Q: What does LAK on r²SCAN geometries give for an O atom (bonded to 3 In and 1 Ga; 3.09 Å from the defect) at an O vacancy (charge +2; the missing O was bonded to 1 In and 2 Ga; nearest metals Ga at 2.4 Å, Zn at 2.7 Å, Ga at 2.7 Å, In at 2.8 Å and Zn at 2.8 Å) in melt-quenched amorphous InGaZnO4 (quench rate 3 K/ps) (remark: such values missed their lab check; a learned potential made the glass)?
A: The ¹⁷O quadrupolar coupling constant C_Q is -3.43 MHz.